Compound & Case & Functional & Remark & Enthalpy at 298 K with respect to the infinitely separated reactants [kJ/mol] \\
\hline
reactant-side complex (gas-phase protolysis, In(CH3)3 + N2H4 → In(NH2NH)(CH3)2 + CH4) & singlet & r²SCAN-D4//ωB97X-D3(BJ) & not checked against measurements & -68.6 \\
MoCl5···HOSiH2OSiH2OH reactant complex on the gas-phase pathway to Mo(OSiH2OSiH2OH)Cl4 + HCl & doublet; path: proton relay through the neighboring OH; second reactant: a molecular model of a pair of neighbouring silanols; surface modeled: silica & ωB97M-V//ωB97X-D3(BJ) & not checked against measurements & -70.3 \\
reactant complex of the gas-phase reaction Ti(N(CH3)2)4 + C6H5OH → Ti(OC6H5)(N(CH3)2)3 + HN(CH3)2 & singlet; second reactant: a molecular model of a phenolic hydroxyl; surface modeled: an oxidised carbon mask, or a resist & r²SCAN-D4//ωB97X-D3(BJ) & not checked against measurements & -40.7 \\
reactant complex of the gas-phase ligand exchange CuCl + Al(N(CH3)2)3 → Cu(N(CH3)2) + Al(N(CH3)2)2Cl & singlet & ωB97M-V//ωB97X-D3(BJ) & not checked against measurements & -161.3 \\
the reactant complex of the gas-phase reaction CoCp(CO) + Si(CH3)(OSiH3)3 → Co(Si(OSiH3)3)(CH3)Cp(CO) & triplet; second reactant: a molecular model of a methyl; surface modeled: a low-k organosilicate & r²SCAN-D4//ωB97X-D3(BJ) & not checked against measurements & -34.4 \\
product complex of the gas-phase protolysis Mo(CH2CHCH2)Cp(CO)2 + HI → Mo(CH2CHCH2)I(CO)2 + CpH & singlet & ωB97M-V//ωB97X-D3(BJ) & not checked against measurements & 14.2 \\
the reactant complex of the gas-phase protolysis Al(CH3CH(CH3)O)(CH3)2 + N2H4 → Al(NH2NH)(CH3)2 + CH3CH(CH3)OH & singlet & PW6B95-D3(BJ)//ωB97X-D3(BJ) & not checked against measurements & -105.7 \\
reactant complex of the gas-phase reaction Ru(C2H5)Cp(CO) + SiH3OH → RuH(OSiH3)(C2H5)Cp(CO) & singlet; second reactant: a molecular model of a lone silanol, in its smallest model; surface modeled: silica & ωB97M-V//ωB97X-D3(BJ) & not checked against measurements & -29.9 \\
reactant complex of the gas-phase ligand exchange Ti(CH3)2Cp2 + AlH3 → TiH(CH3)Cp2 + AlH2(CH3) & singlet & ωB97M-V//ωB97X-D3(BJ) & not checked against measurements & -48.1 \\
product complex of the gas-phase reaction Si(CH3)3(OCH3) + Si(OH)(NH2)3 → Si(CH3)3(OSi(NH2)3) + CH3OH & singlet; second reactant: a molecular model of a silanol on nitride; surface modeled: silicon nitride & PBE0-D3(BJ)//ωB97X-D3(BJ) & not checked against measurements & -56.3 \\
PtCl2(CO)2···CH3OH precursor complex on the gas-phase oxidative-addition pathway to PtH(CH3O)Cl2(CO)2 & singlet & PW6B95-D3(BJ)//ωB97X-D3(BJ) & not checked against measurements & -22.9 \\
reactant complex of the gas-phase oxidative addition Ru(tmm)(CO)2 + CH3OH → RuH(CH3O)(tmm)(CO)2 & singlet; tmm: trimethylenemethane & r²SCAN-D4//ωB97X-D3(BJ) & not checked against measurements & -78.9 \\
intermediate of the gas-phase silylation Ir(C2H4)2Cp + SiH4 → Ir(C2H4)2(SiH3) + CpH & singlet, whose only reacting bonds are the old Ir-C and the new Ir-Si & PBE0-D3(BJ)//ωB97X-D3(BJ) & not checked against measurements & 37.7 \\
association complex formed by IrF6 and AlCl3 in the gas phase before they exchange ligands to yield IrClF5 and AlCl2F & quartet & PW6B95-D3(BJ)//ωB97X-D3(BJ) & not checked against measurements; strong spin-orbit coupling is left out & -123.7 \\
Co(CO)3···SiH2Cl2 precursor complex on the gas-phase oxidative-addition pathway to CoH(SiHCl2)(CO)3 & doublet & r²SCAN-D4//ωB97X-D3(BJ) & not checked against measurements & -44.6 \\
an intermediate of the gas-phase oxidative addition Ru(dmbd)(CO)2 + HCl → RuH(dmbd)Cl(CO)2 & singlet, with both the old and the new bonds; dmbd: 2,3-dimethylbutadiene & ωB97M-V//ωB97X-D3(BJ) & not checked against measurements & -35.0 \\
intermediate of the gas-phase ligand exchange Cu(iPr-amd) + Al(CH3)2Cl → CuCl + Al(iPr-amd)(CH3)2 & singlet, with both the old and the new bonds; iPr-amd: N,N'-diisopropylacetamidinate & ωB97M-V//ωB97X-D3(BJ) & not checked against measurements & -243.4 \\
reactant complex of the gas-phase reaction Al(CH3CH(CH3)O)(CH3)2 + Si(O)(OSiH3)3 → Al(CH3CH(CH2)O)(CH3)2 + Si(OH)(OSiH3)3 & doublet; second reactant: a molecular model of a non-bridging oxygen, which is an Si-O radical; surface modeled: silica & r²SCAN-D4//ωB97X-D3(BJ) & not checked against measurements & -291.0 \\
intermediate of the gas-phase silylation IrCp(CO)2 + SiH4 → Ir(SiH3)(CO)2 + CpH & singlet, whose only reacting bonds are the old Ir-C and the new Ir-Si & r²SCAN-D4//ωB97X-D3(BJ) & not checked against measurements & 3.6 \\
association complex formed by SnCl4 and Al(C2H5)3 in the gas phase before they exchange ligands to yield Sn(C2H5)Cl3 and Al(C2H5)2Cl & singlet & PBE0-D3(BJ)//ωB97X-D3(BJ) & not checked against measurements & -26.1 \\
intermediate in the gas-phase ligand-exchange reaction MoF6 + AlCl3 → MoClF5 + AlCl2F & singlet, with both the old and the new bonds & r²SCAN-D4//ωB97X-D3(BJ) & not checked against measurements & -45.8 \\
reactant complex of the gas-phase reaction HfCp2Cl2 + Si(O)(OSiH3)2 → Hf(OSi(OSiH3)2(cyclo[CHCHCHCHCH]))CpCl2 & singlet; second reactant: a molecular model of a silanone, which is an Si=O; surface modeled: silica & ωB97M-V//ωB97X-D3(BJ) & not checked against measurements & -81.0 \\
product complex for the gas-phase ligand-exchange reaction PtCl2(CO)2 + AlH3 → PtHCl(CO)2 + AlH2Cl & singlet & ωB97M-V//ωB97X-D3(BJ) & not checked against measurements & -180.1 \\
the reactant complex of the gas-phase protolysis TiCl4 + HCOOH → Ti(HCOO)Cl3 + HCl & singlet & ωB97M-V//ωB97X-D3(BJ) & not checked against measurements & -36.9 \\
intermediate of the gas-phase ligand exchange Mo(CH2CHCH2)Cp(CO)2 + Al(CH3)3 → Mo(CH2CHCH2)(CH3)(CO)2 + Al(CH3)2Cp & singlet, with both the old and the new bonds & r²SCAN-D4//ωB97X-D3(BJ) & not checked against measurements & 74.2 \\
product complex of the gas-phase protolysis ScCp3 + HCl → ScCp2Cl + CpH & singlet & r²SCAN-D4//ωB97X-D3(BJ) & not checked against measurements & -136.8 \\
association complex formed by MoOF4 and AlH(CH3)2 in the gas phase before they exchange ligands to yield MoH(O)F3 and Al(CH3)2F & singlet & PBE0-D3(BJ)//ωB97X-D3(BJ) (ωB97X-V for some structures) & not checked against measurements & -59.9 \\
intermediate of the gas-phase reaction HfCpCl3 + Si(NH2)4 → Hf(NH2)Cl3 + Si(NH2)3(cyclo[CHCHCHCHCH]) & singlet, with both the old and the new bonds; second reactant: a molecular model of an amino group; surface modeled: silicon nitride & PW6B95-D3(BJ)//ωB97X-D3(BJ) & not checked against measurements & 68.7 \\
reactant-side complex (gas-phase protolysis, NbF5 + N2H4 → Nb(NH2NH)F4 + HF) & singlet & PW6B95-D3(BJ)//ωB97X-D3(BJ) & not checked against measurements & -119.2 \\
reactant complex of the gas-phase reaction HfCp2Cl2 + HOSiH2OSiH2OH → Hf(OSiH2OSiH2OH)CpCl2 + CpH & singlet; second reactant: a molecular model of a pair of neighbouring silanols; surface modeled: silica & r²SCAN-D4//ωB97X-D3(BJ) & not checked against measurements & -44.5 \\
product complex of the gas-phase reaction Zr(N(CH3)2)4 + HOSiH2OSiH2OH → Zr(OSiH2OSiH2OH)(N(CH3)2)3 + HN(CH3)2 & singlet; path: proton relay through the neighboring OH; second reactant: a molecular model of a pair of neighbouring silanols; surface modeled: silica & PBE0-D3(BJ)//ωB97X-D3(BJ) & not checked against measurements & -173.1 \\
the product complex of the gas-phase abstraction NbBr5 + SiH3 → NbBr4 + SiH3Br & doublet & r²SCAN-D4//ωB97X-D3(BJ) & not checked against measurements & -154.0 \\